First-principles data

DFT-r2SCAN gives the 12 O atoms (those within 4 Å of the defect) at an O vacancy holding one H (charge +1; as H on metal; the missing O was bonded to 1 In, 1 Ga and 2 Zn; nearest metals Ga at 1.9 Å, In at 2.2 Å, Zn at 2.3 Å, Zn at 2.5 Å and Zn at 3.6 Å) in amorphous InGaZnO4 quenched at 270 K/ps (remark: not checked against measurements; a learned potential made the glass; includes a lasting rearrangement of the glass; without the cell's charged background, about 0.2 eV higher per unit of positive charge) a mean O 1s binding energy shift in the initial-state approximation, relative to the same atoms without the defect of 0.05 eV.